compound & space group & system & functional & remark & result \\
\hline
clean (110) facet of W & - & reaction MoCl5 → MoCl4* + Cl* at a full inhibitor layer of trimethoxy(propyl)silane (bound by Si(nPr)(OMe)3 → SiC5H13O2* + CH2O* + ½ H2; 2.0 per nm²), less one molecule per cell,, 1.48 nm² cell & r2SCAN+rVV10 & not checked against measurements; other bonds change too; the reference layer relaxed to a lower form & reaction energy (from the separated reactants to the adsorbed products) -6.68 eV \\
a-Al$_2$O$_3$ (7.2 OH/nm²) & - & tricarbonyl(1,3-cyclohexadiene)ruthenium adsorbed, 1.11 nm² cell, gas at 10 Pa & transition-state theory on r2SCAN+rVV10 & not checked against measurements; one patch of a glass that a learned potential made; the slab has a lower form & log10 of the equilibrium fractional coverage by the intact molecule, ignoring reactions (250 °C) -6.2 \\
Ru(10$\bar{1}$0) slab with a single O-for-Ru substitution at 0.7 Å depth & - & O relaxes off the site & rev-vdW-DF2 & metastable, as the impurity lies lower away from the site & height of O above the clean surface's top atoms 0.68 Å; displacement of O from the lattice site 1.96 Å; distance from O to the nearest Ru 1.97 Å; Bader charge of O -0.87 e; largest displacement of a host atom 0.20 Å \\
alpha-quartz SiO$_2$ & - & O self-interstitial ($\mathrm{O_{i}}$), net spin 1 μB at charge -1 and 0 μB at charge -2, in a metastable form at charge -1 & DD-r2SCAN & - & transition level above valence band (-1/-2) 6.20 eV; transition level below conduction band (-1/-2) 4.38 eV \\
monoclinic HfO2 & P21/c & interstitial Cu, charge +2, spin 1/2, about Ci symmetry, nucleus: Cu with 4 O at 1.90 to 1.91 Å and 2 Hf at 2.55 Å, part of the defect and with the most spin & r2SCAN on HSE06 geometries & not checked against measurements & quadrupole coupling eQVzz/h of ⁶³Cu 8.56 MHz \\
superlattice built from repeated rutile TiO$_2$/SiO$_2$ (100) bilayers & - & 2 and 1 cation planes in turn, stress-free, space group Pnnm, the ideal rutile cell's axes, single domain at 0 K and fixed strain & PBEsol & the same calculation in r2SCAN+rVV10 missed its lab check; undoped rutile TiO2 comes out much too soft & mean static permittivity 57.7; static permittivity normal to the layers 32.2; static permittivity along a 32.2; static permittivity along b 28.2; static permittivity along c 113 \\
gaseous InH(OH2) & - & name: aquahydridoindium & ωB97X-D3(BJ) & - & In-H distance (center to ligand) 1.880 Å; In-O distance 2.654 Å; H-In-O angle 70 degrees \\
CaBe2Ge2-type SrPt$_2$As$_2$ & - & r2SCAN structure & r2SCAN + spin-orbit coupling + Boltzmann transport with a constant mean free path & the same calculation in r2SCAN missed its lab check; so anisotropic that a polycrystal's value can lie far from the mean & ordinary weak-field Hall coefficient at 295 K (negative if electron-like) (field along a) 3.50 ×10⁻¹⁰ m³/C; ordinary weak-field Hall coefficient at 295 K (negative if electron-like) (field along c) -3.02 ×10⁻¹⁰ m³/C; ordinary weak-field Hall coefficient at 295 K (negative if electron-like) (averaged over directions) 1.33 ×10⁻¹⁰ m³/C \\
amorphous multicomponent oxide with In, Ga and Zn cations in a mole ratio of 2:1:3 & - & Ga atom (bonded to 3 O; to 4 O without the defect; 1.34 Å from the defect) at an O vacancy holding one H (charge -1; as H on metal; the missing O was bonded to 1 In, 2 Ga and 1 Zn; nearest metals Ga at 1.3 Å, In at 1.7 Å, Zn at 2.7 Å, Ga at 3.1 Å and Zn at 3.3 Å) & HSE06 on r2SCAN geometries & such values missed their lab check; a learned potential made the glass; metals trap two of the electrons, and in HSE06 such forms are almost never as stable as charge +1 & quadrupole coupling C_Q of ⁷¹Ga 17.8 MHz \\
(2×2)-O_fcc/Ir(111) at θ_O = 0.25 & - & Ta atom (bonded to 5 Cl, and to O of the surface) of intact adsorbed TaCl5, coverage 0.98 per nm² & RPBE ΔSCF on r2SCAN+rVV10 geometries & its lab check passed, but had no case like this; its calibration, in a metal, may not carry over; at best metastable, as a reacted form is lower; a bond of the surface opens; less sure for a transition metal in a compound & core-level Ta 4f7/2 binding energy (from the Fermi level, calibrated to one measured line) 24.58 eV \\
ordered Hf$_{0.5}$Zr$_{0.5}$O$_2$ & Pc & Sb substitutional on Hf ($\mathrm{Sb_{Hf}}$), an ordered alloy, in its lowest form at each charge & DD-r2SCAN & not checked against measurements & lowest principal value of the elastic dipole (positive if it expands the crystal) (charge -1, Fermi level at the valence band top) 11.9 eV; middle principal value of the elastic dipole (positive if it expands the crystal) (charge -1, Fermi level at the valence band top) 12.5 eV; highest principal value of the elastic dipole (positive if it expands the crystal) (charge -1, Fermi level at the valence band top) 16.7 eV \\
heavily doped Ge (Fd-3m) with As substituting for 0.463% of the host atoms (2.0×10²⁰ cm⁻³) & - & periodic array of neutral dopants, at the undoped r2SCAN lattice, no spin-orbit coupling, conduction band edge taken at L & TASK on r2SCAN geometries & not checked against measurements & number of free electrons per dopant 1 \\
B2 YAl & - & r2SCAN structure & HSE06 + Boltzmann transport with a constant mean free path & the same calculation in r2SCAN missed its lab check & ordinary weak-field Hall coefficient at 295 K (negative if electron-like) -4.35 ×10⁻¹⁰ m³/C \\
gaseous AsO & - & name: arsenic monoxide & ωB97X-D3(BJ) & - & As-O distance 1.611 Å \\
a Si dangling bond (backed by two C and one N) near the interface of nitrided SiO2 on 4H-SiC(11-20) & - & 0.6 Å into the 4H-SiC from interface 1, total charge 0, reaction: Si• + HCl → Si-Cl + H & r2SCAN+rVV10 + transition-state theory with a kT/h prefactor & one path at one site in one model; the products have a lower arrangement; not checked against measurements & log10 of the zero-point-corrected reverse rate per second (at 125 °C) 6.1; log10 of the zero-point-corrected reverse rate per second (at 400 °C) 9.1 \\
Rh & Fm-3m & Ta migration by the vacancy mechanism, path: the lowest for long-range travel, on Rh's site, paired with a vacancy of Rh & r2SCAN & - & migration barrier 1.90 eV \\
the gas-phase dissociation AlH(OtBu)⁺ (rearranged) → AlH⁺ + OtBu & - & - & ωB97M-V//ωB97X-D3(BJ) & not checked against measurements & dissociation energy at 0 K 5.08 eV \\
shorted metal-ferroelectric-metal structure of Pca2_1 Hf$_{0.5}$Zr$_{0.5}$O$_2$(111) with Ru(0001) as top and bottom electrodes & - & 6 cation planes thick, ordered alloy, hcp Ru strained to fit the film, abrupt single-domain model, polarization counted from cubic fluorite, polarized from bottom to top, with one O vacancy just above cation plane 4 from the bottom (by its place in the cubic fluorite), on a site that is threefold in the bulk, one per 45 Å², neutral cell, planes counted from the interface that the polarization points away from & r2SCAN+rVV10 & not checked against measurements & mean cation Bader charge in cation plane 1 2.56 e; mean cation Bader charge in cation plane 2 2.67 e; mean cation Bader charge in cation plane 3 2.67 e; mean cation Bader charge in cation plane 4 2.53 e; mean cation Bader charge in cation plane 5 2.63 e; mean cation Bader charge in cation plane 6 2.48 e \\
the gas-phase abstraction Ru(cymene)(chd) + H → Ru(cyclo[C(C(CH3)2)CHCHC(CH3)CHCH])(chd) + H2 & - & chd: 1,3-cyclohexadiene, cymene: p-cymene & ωB97X-D3(BJ) & - & C-H distance (reacting bond in the first reactant) 1.10 Å; C-H Mayer bond order (reacting bond in the first reactant) 0.92; Hirshfeld charge on the Ru in the first reactant 0.32 e; Hirshfeld charge on the C at the reaction site in the first reactant -0.03 e \\
the aqueous cleavage of the Si-Ge bond of SiF3-GeH3 (a cluster model of SiGe) by F⁻ & - & 3 further explicit waters, etchant at 1 mol/L, associative path & LC-ωPBE-D3(BJ)/SMD//B3LYP-D4 & this method missed its lab check & Gibbs energy of the reactant complex relative to the separated reactants (25 °C) 40.7 kJ/mol; Gibbs energy of the first intermediate relative to the separated reactants (adduct, 25 °C) -16.2 kJ/mol; Gibbs energy of the second transition state relative to the separated reactants (Si-O forms, 25 °C) 7.2 kJ/mol; Gibbs energy of the second intermediate relative to the separated reactants (adduct, 25 °C) -4.0 kJ/mol; Gibbs energy of the third transition state relative to the separated reactants (Si-Ge breaks, 25 °C) 58.0 kJ/mol; Gibbs energy of the third intermediate relative to the separated reactants (with the bond broken and a new group on the center, 25 °C) 29.0 kJ/mol \\
Ca$_2$HfO$_4$ (Ruddlesden-Popper) & - & (001) film at +2% biaxial strain, space group Pbca & r2SCAN+rVV10 & not checked against measurements & effective coordination number of Hf 6; largest displacement of Hf from its ideal site 0.00 Å; largest displacement of O from its ideal site 0.65 Å \\
low-density amorphous InGaZnO$_4$ (4.75 g/cm³) & - & O atom (bonded to 3 In at 2.09 to 2.14 Å), defect-free, quenched sample 8 & LAK on r2SCAN geometries & such values missed their lab check; a learned potential made the glass & quadrupole coupling C_Q of ¹⁷O 4.96 MHz \\
amorphous WO$_3$ slab with a surface OH density of 4.1 per nm², modeling the native oxide on tungsten & - & reaction O-H* + RuCp2 → O-Ru(C5H5)* + CpH (RuCp2 = bis(cyclopentadienyl)ruthenium), 1.46 nm² cell, gas at 10 Pa & transition-state theory on optB88-vdW//r2SCAN+rVV10 & r2SCAN+rVV10 missed its lab check on sticking probabilities; an approximate top, which may be no true saddle; one patch of a glass that a learned potential made; other bonds change too; with estimated vibrations & log10 of the net rate per site in s⁻¹, ignoring competing reactions (150 °C) -0.2; log10 of the net rate per site in s⁻¹, ignoring competing reactions (250 °C) -0.1; log10 of the net rate per site in s⁻¹, ignoring competing reactions (350 °C) 0.0; log10 of the net rate per site in s⁻¹, ignoring competing reactions (450 °C) 0.0 \\
the gas-phase reaction SiH2F2 → SiHF + HF & - & - & PBE0-D3(BJ) & - & magnitude of the transition state's imaginary frequency 1222 cm-1; Si-H distance in the transition state (breaking bond) 1.674 Å; Si-F distance in the transition state (breaking bond) 1.949 Å; F-H distance in the transition state (forming bond) 1.143 Å \\
lone Cs atom on a free-standing graphene membrane with a divacancy, 4 of its perimeter carbon atoms being replaced by O & - & - & rev-vdW-DF2 on r2SCAN+rVV10 geometries & the same calculation in r2SCAN+rVV10 missed its lab check & binding energy (at its deepest site, against the free atom, positive if bound) 1.86 eV; energy relative to the free atom (at the transition state for passing through) 3.93 eV; energy relative to an adatom on the pristine sheet (at its deepest site) -0.33 eV; energy relative to an adatom on the pristine sheet (at the transition state for passing through) 5.47 eV \\
silicon (001) (clean, 2x1 reconstruction) & - & band of the bend of SiH bonded to three Si (2 modes per cell) at the reacting site after the step SiHCl3(g) → SiCl3* + H* (at the two atoms of one dimer (bare Si and bare Si)), 2.4 nm² cell & PBEsol & not checked against measurements; the product may have lower forms; rough, from few k-points & infrared intensity (per cell, summed over both in-plane directions) 470 km/mol \\
a Ga vacancy near the interface of Al2O3 on GaN(0001) & - & 4.2 Å into the GaN from interface 2, the N face, (000-1), of GaN against Al2O3, at a site bonded to 4 N, Fermi level at the VBM of GaN, against α-Ga & HISS & one site in one model; the defect moves or rebonds away from this site; includes a wider rearrangement of the stack; not converged with the cell's size; a hybrid's energy for a metal is a doubtful reference; not checked against measurements & formation energy (charge +3) 4.12 eV; formation energy (charge +2) 5.69 eV \\
initially bare Ag(100), after adsorbing 6.0 Br per nm² & - & 1.33 nm² cell & r2SCAN+rVV10 & this method missed its lab check on level shifts & work function 5.64 eV; change in work function from the unmodified surface 1.37 eV \\
CaF2(111) & - & reaction Ca* + F* + CH4(g) → Ca(CH3)* + HF(g) at a top Ca atom (originally bonded to 7 F), 1.52 nm² cell & rev-vdW-DF2//r2SCAN+rVV10 & not checked against measurements & reaction energy of the ligand's uptake 3.15 eV \\
gas-phase dissociative electron attachment e⁻ + Ge(CH2SiMe3)Cl3 → GeCl3⁻ + CH2SiMe3 & - & - & ωB97M-V//ωB97X-D3(BJ) & not checked against measurements & thermochemical threshold energy at 0 K -0.45 eV \\
porous organosilicate glass (SiCOH) with two methyl groups to three Si (modelled as Si27C18O45H54) & - & one H2 molecule & transition-state theory on r2SCAN on r2SCAN+rVV10 geometries & not checked against measurements; the glass is a bond-switching model; may be far too high, as there is hardly a barrier; uncertain by an order of magnitude or more; a real film may be far more permeable; in some cells a lower path may be missing, or the gas only turns or shifts at the saddle, or the top is approximate, as no saddle converged, or one of the path's saddles is unconfirmed, so the barrier may be too low & log10 of the permeability in mol/(m s Pa) (dilute gas, 25 °C, median over 5 cells) -12.0; log10 of the permeability in mol/(m s Pa) (dilute gas, 200 °C, median over 5 cells) -11.7; log10 of the permeability in mol/(m s Pa) (dilute gas, 400 °C, median over 5 cells) -11.5 \\
reaction Ti(CH3CH(CH3)O)2* + H* → Ti(CH3CH(CH3)O)* + CH3CH(CH3)OH* on N/Ti-terminated TiN(100) & - & - & rev-vdW-DF2 & this method missed its lab check & activation barrier from the separately adsorbed reactants 2.34 eV \\